DFT results

Task: estimate the r2SCAN+rVV10 result for a surface C atom (bonded to 2 H and O, and to O of the adsorbate; 0.1 Å below the adsorbate-free surface's top heavy atom) beside reacted O2 (turned into HO2 (with H from the slab, on C)) on α-cristobalite SiO2(101) with 4.9 OCH3 per nm² (coverage 0.61 per nm²) (remark: other products may be lower).
Answer: shortest bond length C-H 1.09 Å, longest bond length C-H 1.10 Å, bond length C-O 1.40 Å and bond length C-O (to the adsorbate) 1.40 Å

Task: estimate the r2SCAN+rVV10//rev-vdW-DF2 result for the reaction Ir(MeCp)(cod)* → Ir(cyclo[C(CH2)CHCHCHCH])(cod)* + H* on Ir(211) precovered with 1.1 (MeCp) per nm² (1.82 nm² cell, cod: 1,5-cyclooctadiene) (remark: the same calculation in rev-vdW-DF2 missed its lab check on clean surfaces' barriers; an adsorbate's ring lies on the surface, and has nearly left its metal).
Answer: activation barrier from the adsorbed reactant 0.23 eV

Q: What does LAK on r2SCAN geometries give for an O atom (bonded to 3 In and 1 Zn; 3.41 Å from the defect) at interstitial H (charge +1; as a hydroxyl; nearest metals Zn at 2.3 Å, Zn at 2.6 Å, In at 2.7 Å, Ga at 2.7 Å and Zn at 2.7 Å) in amorphous InGaZnO4 (cooled at 270 K/ps) (remark: such values missed their lab check; a learned potential made the glass)?
A: The quadrupole coupling C_Q of ¹⁷O is -1.55 MHz.

Task: estimate the HSE06 on r2SCAN+rVV10 geometries result for antipolar orthorhombic (Pbca) ZrO2 doped with 6.25 cat.% Ba, charge-compensated by oxygen vacancies on 3.12% of the O sites (lattice-matched to the polar phase's (001) plane under -2% biaxial strain, own minimum-energy orientation, cation disorder from a single Zr30Ba2O62 SQS) (remark: not checked against measurements).
Answer: highest filled level relative to the polar Pca21 film's (aligned at the anions) -0.19 eV and lowest empty level relative to the polar Pca21 film's (aligned at the anions) -0.14 eV